First-principles data

| compound | symmetry | theory | result |
|---|---|---|---|
| K1 Mn3 O6 | P2/m | r2SCAN+U | density 3.81 g cm⁻³; energy relative to competing phases 61 meV per atom |
| Cd1 O3 Po1 | Pna21 | r2SCAN+rVV10 | V/N 14.2 Å³ per atom |